| formula | space group | case | functional | remark | result |
|---|---|---|---|---|---|
| F1 Fe1 O3 Se1 | P2_1/c, No. 14 | sulfur on the oxygen site (SO) (site 1 of 3), 1 in 24 | MS-PBEl | not the ground state; doubtful: it includes the strain energy of another functional's geometry | substitution energy 2.5 eV |
| Ca6 Mg2 O1 (1 1 1) surface | Fm-3m, No. 225 | 11.7 Å film | HISS | doubtful: it includes the strain energy of another functional's geometry | γ_surf 0.6 J/m² |
| B4 La2 Mn4 Rh1 | Fmmm, No. 69 | - | MACE-MPA-0 (machine-learned potential) | - | volume per atom 13 A^3/atom |
| C2 Cr1 O6 Rb1 | R-3, No. 148 | - | DFT-LDA | - | largest single-site spin moment (m_max) 2.991 Bohr magnetons |
| Al3 As3 In1 P1 (11-20) surface | R3m, No. 160 | 4.1 Å film | HSE06 hybrid DFT | - | mean nearest-neighbour distance 2.386 Å; separation of the film's two opposite outermost atomic planes 2.570 Å; min. internuclear distance 2.326 Å |
| ordered SrSi0.25Ge0.75 | Pmm2, No. 25 | arsenic on the germanium site (AsGe) (site 3 of 3), 1 in 12 | r2SCAN meta-GGA | - | DOS near E_F (about ±0.4 eV) 0.393 states/eV per atom |
| H6 Mg2 Sr1 | P-31m, No. 162 | calcium on the magnesium site (CaMg), 1 in 6 | DFT (PBEsol) | - | substitution energy -0.3 eV |
| Mo1 N4 Ti1 V2 | P3m1, No. 156 | antimony on the molybdenum site (Sb(Mo)), 1 in 4 | HSE06 hybrid DFT | - | substitution energy 5.9 eV |
| Al3 Ru8 Ti5 | P2/m, No. 10 | gallium on the aluminum site (GaAl) (site 2 of 2), 1 in 6 | r²SCAN+SOC | - | DOS near E_F (about ±0.4 eV) 0.407 states/eV per atom |
| As3 Ga6 P2 Sb1 | Cm, No. 8 | - | HSE06 hybrid DFT | - | average distance from P to its 4 nearest neighbors 2.410 Å; average distance from As to its 4 nearest neighbors 2.456 Å |
| PtTeCl2 | P-1 | - | vdW-DF2 | doubtful | hole effective mass m_h* harmonically averaged over directions 1.510 m_0 |
| B1 C1 Na1 (11-20) surface | P6_3/mmc, No. 194 | 4.2 Å film | DFT (PBEsol) | - | ionization potential 3.3 eV |
| In1 Rh3 (0 0 1) surface | Pmmn, No. 59 | 9.5 Å film | r2SCAN meta-GGA | - | γ_surf 1.7 J/m² |
| Au4 Hf1 V1 (1 0 1) surface | P4/mmm, No. 123 | 12.8 Å film | DFT (PBEsol) | - | net spin moment 0.3 Bohr magnetons per atom |
| Ba2Mg2SiGe | Pmc21 | - | r2SCAN meta-GGA | - | Voigt–Reuss–Hill shear modulus 21.88 GPa; Young's modulus (Voigt–Reuss–Hill average) 54.06 GPa; excess enthalpy over a mechanical mixture of Pnma BaMgSi and Pnma BaMgGe 0.146 meV/atom; ν_VRH 0.235; longitudinal wave velocity of the polycrystalline aggregate 3.889 km s⁻¹; polycrystalline transverse sound velocity 2.288 km s⁻¹ |
| Cu2 Ge1 S4 Sr1 | P3_221, No. 154 | neutral interstitial strontium (Sr(i)), 24-atom cell, from the pure elements | r2SCAN meta-GGA | - | energy of formation -0.7 eV |
| In1 Sb2 Zr1 | Amm2, No. 38 | neutral hydrogen interstitial defect (H(i)), 24-atom cell, from the pure elements | DFT (PBEsol) | - | energy of formation 0.6 eV |
| Ag3 Cu2 (1 0 1) surface | P4/mmm, No. 123 | 11.1 Å film | DFT (PBEsol) | - | DOS near E_F (about ±0.2 eV) 0.291 states/eV per atom |
| Nb1 P1 Ru1 (0 1 0) surface | Pnma, No. 62 | 5.6 Å film | TM | - | DOS near E_F (about ±0.2 eV) 0.646 states/eV per atom |
| O1 Zn1 Zr2 | Cmcm, No. 63 | - | DFT (PBEsol) | - | heat of formation -1.5 eV atom⁻¹ |
| SrNiAl2 | Cmcm | Sn substituting for Al, 1 in 16 | r2SCAN meta-GGA | - | lattice parameter along the a axis 4.118 Å; b-axis length 11.40 Å; c lattice constant 7.173 Å; average nearest-neighbor distance at the 6-coordinate dopant site 2.718 Å; relative change in volume per atom 0.836 % |
| Au1 Y2 | Pnma, No. 62 | - | HISS | - | calculated bandgap 0.0 eV |
| Pd2 Si2 Zr1 | Cmc2_1, No. 36 | - | GAM | - | DOS near E_F (about ±0.2 eV) 0.391 states/eV per atom |
| Hg2 S4 Se1 Zn3 | I-4m2, No. 119 | - | HISS+SOC | - | calculated bandgap 2.0 eV |